When RbSbTe2 (R-3m, rhombohedral) is calculated with DD-r2SCANH with spin-orbit coupling, the E_g^dir − E_g (DD-r2SCANH) is 0.42 eV.

We ran DD-r2SCANH on BPS3 (P213, cubic) and found that its E_g^dir − E_g (DD-r2SCANH) is 0.04 eV.

We ran DD-r2SCANH on NaSiBO4 (Pca21) and found that its E_g^dir − E_g (DD-r2SCANH) is 0.05 eV.

We ran DD-r2SCANH on CaSO4 (I41/a) and found that its E_g^dir − E_g (DD-r2SCANH) is 0.20 eV.